Formula; Symmetry; Case; Functional; Remark; Result
Y4Ag; I4/mmm; neutral Y vacancy (4-fold site), 25-atom cell; PBEsol; -; electronic density of states near the Fermi level (within about 0.4 eV) 1.366 states/eV per atom
trigonal Nb₃WCr₈; P3m1; -; optB88-vdW; -; electronic density of states near the Fermi level (within about 0.4 eV) 1.264 states/eV per atom
hexagonal Ti₄C₂SbP; P6̄m2; neutral antimony antisite on the phosphorus site (SbP), 32-atom host supercell; r2SCAN; -; electronic density of states near the Fermi level (within about 0.4 eV) 0.496 states/eV per atom
TiNi4Cu; F-43m; Hf substituting for Ti, 1 in 4; optB86b-vdW; -; electronic density of states near the Fermi level (within about 0.4 eV) 0.738 states/eV per atom
SrMg4AgZn2; R-3m; Cd substituting for Ag, 25% Cd; rVV10; -; electronic density of states near the Fermi level (within about 0.4 eV) 0.434 states/eV per atom
rhombohedral PtTe; R3̄m; calcium dopant on a platinum site (CaPt), dopant: Ca, 12.5%; rVV10; -; electronic density of states near the Fermi level (within about 0.4 eV) 0.571 states/eV per atom
orthorhombic MgCd₂Y₃PtCu₂; Amm2; -; rSCAN; -; electronic density of states near the Fermi level (within about 0.4 eV) 0.779 states/eV per atom
orthorhombic Ta₂NbMoSe₈; Imm2; neutral tantalum self-interstitial (Taᵢ), 24-atom host supercell; TM; doubtful: the cells may differ in a second way, such as a distortion that only some of them made, so their differences needn't come from the stated change; electronic density of states near the Fermi level (within about 0.4 eV) 0.439 states/eV per atom
triclinic AgSO₄; P1̄; neutral oxygen self-interstitial (Oᵢ), 36-atom host supercell; r2SCAN; -; electronic density of states near the Fermi level (within about 0.4 eV) 0.301 states/eV per atom
tetragonal HfZr₂Cu; P4/mmm; -; HSE06; -; electronic density of states near the Fermi level (within about 0.4 eV) 0.676 states/eV per atom
hexagonal Nb₆CuAs₂; P6̄2m; -; PBEsol; -; "electronic density of states near the Fermi level (within about 0.4 eV) 0.815 states/eV per atom; highest Γ-point phonon frequency of the simulation cell 299.6 cm^-1"
orthorhombic PtPd₅GeSi₂; Amm2; copper dopant on a palladium site (CuPd) (site 3 of 3), 1/20 substitution; r2SCAN; -; electronic density of states near the Fermi level (within about 0.4 eV) 0.177 states/eV per atom
hexagonal Ca₃N; P6₃/mcm; carbon dopant on a nitrogen site (CN), 1/6 substitution; r2SCAN; -; electronic density of states near the Fermi level (within about 0.4 eV) 0.503 states/eV per atom
hexagonal Mg₄IrRhSn₂; P6̄m2; nickel dopant on a rhodium site (NiRh), 1/4 substitution; r2SCAN; -; electronic density of states near the Fermi level (within about 0.4 eV) 0.315 states/eV per atom
MgCu2Zn4; I4/mmm; Ga substituting for Mg, 1 in 4; LDA; -; electronic density of states near the Fermi level (within about 0.4 eV) 0.311 states/eV per atom
triclinic Ti₂Sn₃Se₁₀; P1̄; aluminum dopant on a tin site (AlSn) (site 2 of 2), 1/6 substitution; r²SCAN+D3(BJ); -; electronic density of states near the Fermi level (within about 0.4 eV) 0.294 states/eV per atom
monoclinic AlFe₉Si₆; C2/m; long dopant–dopant distance; r2SCAN; -; "electronic density of states near the Fermi level (within about 0.4 eV) 0.557 states/eV per atom; spin polarisation in the vicinity of the Fermi level -47.93 %; highest spin moment of any atom 2.255 μ_B"
tetragonal Ca₂Ir₂GaSi; P4mm; neutral silicon antisite on the gallium site (SiGa), 24-atom host supercell; r2SCAN; -; electronic density of states near the Fermi level (within about 0.4 eV) 0.398 states/eV per atom
tetragonal RuCuAl₄; P4/mmm; -; optB86b-vdW; -; electronic density of states near the Fermi level (within about 0.4 eV) 0.482 states/eV per atom
rhombohedral Ni₃Sn₄; R3̄m; neutral nickel antisite on the tin site (NiSn) (6-fold site), 28-atom host supercell; rev-vdW-DF2; -; electronic density of states near the Fermi level (within about 0.4 eV) 0.528 states/eV per atom
orthorhombic MgCrFe₂B₄; Pmmm; carbon dopant on a boron site (CB) (3-fold site), 1/16 substitution; r²SCAN+rVV10; doubtful: the run may have ended in a false, metastable or unconverged electronic or spin state; "electronic density of states near the Fermi level (within about 0.4 eV) 0.433 states/eV per atom; spin polarisation in the vicinity of the Fermi level -5.09 %; net μ_spin per cell 19.49 μ_B"
trigonal RhNiP; P31m; arsenic dopant on a phosphorus site (AsP) (3-fold site), 1/9 substitution; HSE06; -; electronic density of states near the Fermi level (within about 0.4 eV) 0.276 states/eV per atom
tetragonal Sc₄PS₄; I4/m; neutral phosphorus vacancy (VP), 36-atom host supercell; r2SCAN; -; electronic density of states near the Fermi level (within about 0.4 eV) 0.415 states/eV per atom
Sr2CaPt4Ga3; P-4m2; neutral Sr vacancy, 30-atom cell; r²SCAN+SOC; -; electronic density of states near the Fermi level (within about 0.4 eV) 0.438 states/eV per atom
monoclinic Pt₆SiGe; Cm; -; r²SCAN+rVV10; -; electronic density of states near the Fermi level (within about 0.4 eV) 0.326 states/eV per atom
rhombohedral In₃AlAs₄; R3̄m; neutral aluminum antisite on the indium site (AlIn) (site 1 of 2), 32-atom host supercell; optB88-vdW; -; electronic density of states near the Fermi level (within about 0.4 eV) 0.480 states/eV per atom
tetragonal TiCu₂Ge; P4/mmm; -; vdW-DF3-opt1; -; electronic density of states near the Fermi level (within about 0.4 eV) 0.581 states/eV per atom
monoclinic Pd₆Se₇Cl; P2₁/m; mid pair; r2SCAN; -; "electronic density of states near the Fermi level (within about 0.4 eV) 0.529 states/eV per atom; energy of the pair relative to the two isolated defects -0.009 eV"
tetragonal BaAu₂AgGa; I4̄m2; neutral gold vacancy (VAu), 25-atom host supercell; MS0; -; electronic density of states near the Fermi level (within about 0.4 eV) 0.449 states/eV per atom
trigonal Pd₆Sn₂P; P31m; neutral palladium vacancy (VPd) (10-fold site), 27-atom host supercell; PBEsol; -; electronic density of states near the Fermi level (within about 0.4 eV) 0.283 states/eV per atom
triclinic Hf₂TaS₅Te; P1; selenium dopant on a sulfur site (SeS) (site 2 of 5), 1/20 substitution; HISS; doubtful: the cells may differ in a second way, such as a distortion that only some of them made, so their differences needn't come from the stated change; electronic density of states near the Fermi level (within about 0.4 eV) 0.182 states/eV per atom
Sc2PdAu; P4/mmm; Hf substituting for Sc, 1 in 16; HSE12s; -; electronic density of states near the Fermi level (within about 0.4 eV) 0.533 states/eV per atom